According to LAK, PtCu2 (P-3m1) (remark: doubtful) has a Fermi-surface average of v_F of 8.986 10⁵ m/s.
At the MS2 level, CuAsTe2 (R-3m, no. 166) (remark: doubtful) shows a Fermi-surface average of v_F of 8.113 10⁵ m/s.
At the r2SCAN level, AuCu3-type Sn3Y shows a Fermi-surface average of v_F of 7.651 10⁵ m/s, a Hill-averaged shear modulus G_H of 19.46 GPa, a Young's modulus (Voigt–Reuss–Hill average) of 52.99 GPa, a C11 of 77.96 GPa, a C12 of 56.82 GPa and a C44 of 29.25 GPa.
According to r2SCAN, Cd3Pd (Pm-3m, no. 221) has a Fermi-surface average of v_F of 12.02 10⁵ m/s.
According to r2SCAN, CsCl-type MgPd (Pm-3m) (remark: doubtful) has a Fermi-surface average of v_F of 6.387 10⁵ m/s.
According to PBEsol, HfTaSi2 (Cmmm) (remark: doubtful) has a Fermi-surface average of v_F of 5.316 10⁵ m/s.
At the PW91 level, TiTaAl2 (P4/mmm) (remark: doubtful) shows a Fermi-surface average of v_F of 3.956 10⁵ m/s.
At the PBE+D3(BJ) level, InHgO2 (P4mm, no. 99) (remark: doubtful) shows a Fermi-surface average of v_F of 4.475 10⁵ m/s.
According to LAK, RhCu2 (P-3m1) (remark: doubtful) has a Fermi-surface average of v_F of 4.057 10⁵ m/s.
At the RPBE level, Cu3Ge (P-6m2, no. 187) (remark: doubtful) shows a Fermi-surface average of v_F of 9.012 10⁵ m/s.
At the LDA level, TiS2 (P-3m1, no. 164) (+3% biaxial strain in (0001), no Poisson relaxation) shows a Fermi-surface average of v_F of 3.114 10⁵ m/s, an elastic strain energy of 17.59 meV/atom and an average in-plane normal stress (+ tensile, − compressive) of 5.238 GPa.
At the vdW-DF level, MgRuP2 (R3m) shows a Fermi-surface average of v_F of 3.079 10⁵ m/s.